Simulation summary

compound	space group	functional	ΔHf [eV per atom]
As3GeMg2PPb	P1, #1	DFT-PBEsol	-0.2
YZrAl4	F-43m	PET-OMat-S (machine-learned potential)	-0.5
Sr3Y4O9	R3	DFT-HSE06	-3.3
Mo3RhPt2	P4/mmm	DFT-r2SCAN	-0.3